O diffusion into the Ru(0001) surface (O coverage 1.7 × 10¹⁴ cm⁻², on-surface → subsurface (to 2.15 Å depth), lowest-energy site for each) was studied in r²SCAN+rVV10 + harmonic transition-state theory on rescaled rev-vdW-DF2 geometries and vibrations, where its base-10 logarithm of the rate constant in s⁻¹ at 200 °C equals -31.3, its base-10 logarithm of the rate constant in s⁻¹ at 300 °C equals -23.6 and its base-10 logarithm of the rate constant in s⁻¹ at 400 °C equals -18.2.
interfacial Zn in the Ru(0001)/Ti-TiN(111) coincidence interface (Ti-terminated TiN) (Γ = 1/1.01 atoms/nm², 16:13 interface supercell, twisted by 13.9°, TiN lattice strained 0.3% and 0.3%) was studied in RPBE (remark: the same calculation in r2SCAN missed its lab check; an idealized interface, with no sites tried inside the TiN; the conductor would break within itself first), where its Rice-Wang embrittlement energy per solute atom, signed negative for embrittlers and positive for cohesion enhancers, solute ending up on the Ru fracture surface equals -0.73 eV.
Within r²SCAN+rVV10//rev-vdW-DF2, SiI2OH adsorbed on Si-terminated hexagonal MoSi2(10-11) (remark: the same calculation in rev-vdW-DF2 missed its lab check) is found to have a formation energy relative to H2O(g), SiH4(g), HI(g) and H2(g) of -3.77 eV.
An O atom (neighbours Zn at 2.00 Å (which has 4 O), Zn at 2.05 Å (4 O), In at 2.11 Å (5 O), In at 2.20 Å (5 O); 2.52 Å from the defect) at interstitial H (charge 0; as H on metal; nearest metals Zn at 1.9 Å, In at 2.1 Å, In at 2.4 Å, Zn at 2.8 Å and In at 3.3 Å) in amorphous multicomponent oxide with In, Ga and Zn cations in a mole ratio of 3:1:2 was studied in LAK on r²SCAN geometries (remark: a learned potential made the glass; the structure isn't a minimum in HSE06; this form is never the stable one in HSE06), where its isotropic hyperfine interaction constant of the ¹⁷O nucleus equals -29.3 MHz, its oxygen-17 principal hyperfine parameter A of smallest magnitude equals -12.0 MHz, its intermediate-magnitude principal value of the ¹⁷O hyperfine tensor equals -12.3 MHz and its principal ¹⁷O hyperfine coupling constant of largest magnitude equals -63.7 MHz.
Within ωB97X-D3(BJ), the transition state of the gas-phase protolysis Pt(CH2CHCH2)2 + HCOOH → Pt(CH2CHCH2)(HCOO) + CH3CHCH2 (singlet path) is found to have a H-C distance (forming bond) of 1.48 Å and a forming-bond H-C Mayer BO of 0.46.
Within HSE06 on r²SCAN geometries, an O atom (bonded to 4 In; 2.63 Å from the defect) at interstitial H (charge -1; as H on metal; nearest metals In at 1.9 Å, In at 1.9 Å, In at 2.5 Å, In at 2.8 Å and Zn at 3.3 Å) in amorphous multicomponent oxide with In, Ga and Zn cations in a mole ratio of 5:1:3 (remark: such values missed their lab check; a learned potential made the glass; usually not the lowest form at this charge) is found to have an oxygen-17 quadrupolar coupling C_Q of -2.27 MHz.
Within r²SCAN ΔSCF on HSE06 geometries, an O atom (bonded to 2 Si at 1.63 Å with an angle of 135°; 2.9 Å into the amorphous SiO2 from the Si/SiO2 interface at the channel's upper face) in a stack of ZrO2/SiO2 on Si(001) (remark: atoms' shifts narrowly missed their lab check; one small model of the interface) is found to have an O 1s core-level shift relative to the mean binding energy inside the amorphous SiO2 on the channel's top face of 0.01 eV.
Within r²SCAN-D4//ωB97X-D3(BJ), dissociative electron capture by gaseous W(OH)3 to form the W(OH)2⁻ anion and neutral OH (remark: not checked against measurements; a ground state's spin is unsure) is found to have an Eth (thermochemical, 0 K) of 4.11 eV.
The reaction Hf(NMe2)4 → C8H23HfN4* + H* (by C-H scission; Hf(NMe2)4 = tetrakis(dimethylamido)hafnium) at a full inhibitor layer of acetylacetone (enol) (bound by Hacac → C5H7O2* + ½ H2; 2.7 per nm²) on W (110), bare (1.48 nm² supercell) was studied in r²SCAN+rVV10 (remark: an unconfirmed saddle), where its r‡(C–H) for the reacting atoms equals 1.71 Å, its r‡(H–W) for the reacting atoms equals 1.92 Å and its r‡(C–W) for the reacting atoms equals 2.99 Å.
A C atom (bonded to 3 H and C) of intact adsorbed EtCOOH on clean Si-Co-Si trilayer-terminated CoSi2(111) (coverage 0.91 × 10¹⁴ cm⁻²) was studied in r²SCAN+rVV10 (remark: at best metastable, as a reacted form is lower), where its C–H bond length equals 1.09 Å, its C-C bond distance equals 1.52 Å and its vertical position with respect to the top non-H surface atom prior to adsorption equals 4.1 Å.
Within DD-r²SCAN, a substitutional Pd impurity at the Al site in wurtzite aluminium nitride (most stable geometry for each charge state) (remark: not checked against measurements) is found to have an E(0/-1) - E_VBM of 3.01 eV, a dε(0/-1)/dP, referenced to the VBM of 10 meV/GPa and a ∂(E_CBM − ε(0/-1))/∂P of 34 meV/GPa.
the reaction AlHBr2* → AlBr2* + H* on Al-terminated γ-TiAl(110) was studied in RPBE//rev-vdW-DF2, where its activation barrier relative to the adsorbed reactant equals 0.22 eV and its TS energy vs. gas-phase reactant equals -1.22 eV.